When CsLiZnSe<sub>2</sub> (I-4m2) is calculated with GGA-PBEsol, the elastic constant C<sub>13</sub> is 16.96 GPa, the elastic constant C<sub>33</sub> is 42.44 GPa, the elastic constant C<sub>44</sub> is 18.12 GPa, the ν<sub>VRH</sub> is 0.225, the polycrystalline P-wave velocity is 3.357 km s⁻¹ and the polycrystalline shear wave velocity is 1.999 km s⁻¹.